DFT results

NiPdIn2 (space group C2/m) was studied in LDA, where its electronic density of states near the Fermi level (within about 0.4 eV) equals 0.447 states/eV per atom.